Computed values

Formula, Space group, Case, Theory, Result
barium lanthanum sulfide BaLa2S4, "I-42d, No. 122", "Sb incorporated on the S sublattice (Sb_S), 1/16 substitution", HISS, calculated gap between filled and empty levels 0.865 eV; net spin moment of the cell 1 μB; largest spin moment on one atom 0.365 μB
Ca6Pd5, C2/m, "Pt substituting for Pd (site 1 of 3), 1 in 15", SOGGA, substitution energy -0.50 eV
Ta2TiSi3C6, P3m1, "N substituting for C (site 5 of 6), 1 in 18", r2SCAN+D3(BJ)-ATM, substitution energy -1.73 eV
ordered CdS0.4Se0.6(100) surface, "C2, No. 5", 9.5 Å thick, PBEsol, ionization potential 5.66 eV